Calculated properties

[r²SCAN+rVV10] zinc blende AlN with Ca on 16.7% of the cation sites and Sn on 16.7% of the cation sites, stress-free, one quasi-random Al32Ca8Sn8N48 cell: volume per cation site = 24.26 Å^3